Simulation summary

Formula, Symmetry, System, Method, Remark, Result
Zr2Ag3, P4/nmm, "(100) face, film 5.2 angstroms in thickness", r2SCAN meta-GGA, -, WF 3.7 eV
Co2PtNi3Al6, -, "(100) thin film, film thickness ca. 12 Å, Miller indices {102} in the underlying tetragonal lattice, Cu substitution at the outermost Co positions", HSE06 hybrid DFT, doubtful, WF 4.7 eV
HfW3N2, P4mm, -, r2SCAN meta-GGA, -, DOS near E_F (about ±0.4 eV) 0.292 states/eV per atom
HgGeSe, Pmn2_1, "(100) face, film 9.7 angstroms in thickness", HISS, -, calculated bandgap 0.8 eV
BaPtGa, P4/nmm, -, SevenNet-l3i5 (machine-learned potential), -, ΔH_f -0.8 eV/atom
NaCrSe2, R3m, "(11-20) face, film 9.3 angstroms in thickness", HSE06 hybrid DFT, -, calculated bandgap 0.8 eV
WTiO4, I4_1md, "(110) face, film 7.1 angstroms in thickness", HSE06 hybrid DFT, doubtful, calculated bandgap 0.3 eV
Ti5Cu3, P4/mmm, "neutral vacant Ti site (Va_Ti) (site 3 of 3), 32-atom supercell", HSE06 hybrid DFT, -, DOS near E_F (about ±0.4 eV) 0.786 states/eV per atom
Ca4Au2Ge, R-3m, -, PET-OMat-S (machine-learned potential), -, c44 22.81 GPa; Voigt-Reuss-Hill Poisson ratio ν_VRH 0.274; longitudinal sound speed in the polycrystalline material 3.488 km/s; transverse wave speed c_T in a polycrystalline solid 1.947 km/s; θ_D from elastic constants 214.4 K
TaRhSi, Pnma, "Nb atom occupying a Ta lattice site (Nb_Ta), 1 of 8 replaced", r2SCAN meta-GGA, -, "cell parameter a 6.381 Å; lattice parameter b 3.741 Å; c-axis length 7.293 Å; ⟨d_NN⟩ (dopant site, 15-fold coordination) 2.942 Å; ΔV_atom/V_atom 0.126 %"
CrMnNi6, P4/mmm, "neutral Ni vacancy (next to 4 Cr and 8 Ni), 32-atom cell", DFT (PBEsol), -, DOS near E_F (about ±0.4 eV) 1.130 states/eV per atom; spin polarisation in the vicinity of the Fermi level 43.07 %; net spin magnetisation per cell 22.53 μB; maximum site-projected spin moment 3.232 μB
Pd2Cd3In3, Amm2, -, SCAN, -, DOS near E_F (about ±0.4 eV) 0.298 states/eV per atom
ordered YSc1.5In0.5N3, Pmm2, "neutral vacant Sc site (Va_Sc) (site 1 of 3), 24-atom supercell", DFT (PBEsol), doubtful, net spin magnetisation per cell 0.140 μB; maximum site-projected spin moment 0.023 μB
Y3Cu4Si2, C2/m, "(001) surface, 7.7 Å film", HISS, -, WF 3.5 eV
Cu5Si, Cm, -, SG4, -, DOS near E_F (about ±0.4 eV) 0.296 states/eV per atom
Sr2Pt3ZnGe4, P-4m2, -, r2SCAN+rVV10+SOC, -, DOS near E_F (about ±0.4 eV) 0.398 states/eV per atom
Ti6AuAs2, P-62m, "(10-10) face, film 18.2 angstroms in thickness", SOGGA, -, DOS near E_F (about ±0.2 eV) 1.096 states/eV per atom
CoNi2Ir, P4/mmm, -, PET-OMat-S (machine-learned potential), -, volume 12 Å^3/atom
Pt2AgAuGa4, Pm, -, SevenNet-l3i5 (machine-learned potential), -, transverse wave speed c_T in a polycrystalline solid 1.324 km/s; θ_D from elastic constants 171.2 K
Sc3Ru3Ge2Si, P-62m, -, vdW-DF2, -, DOS near E_F (about ±0.2 eV) 0.294 states/eV per atom
RuCo2Ni2Al5, Amm2, -, DFT (PBEsol), -, ΔH_f -0.6 eV/atom
AgCuAl6, Fm-3m, "neutral vacant Ag site (Va_Ag), 32-atom supercell", r2SCAN meta-GGA, doubtful, DOS near E_F (about ±0.4 eV) 0.363 states/eV per atom
TiAuZn2, F-43m, "(110) face, film 11.0 angstroms in thickness", BEEF-vdW, -, DOS near E_F (about ±0.2 eV) 0.519 states/eV per atom
CsAuSe3, C2/c, "(110) face, film 11.0 angstroms in thickness", PBEsol+D3(BJ), doubtful: it includes the strain energy of another functional's geometry, surface energy σ 0.3 J/m^2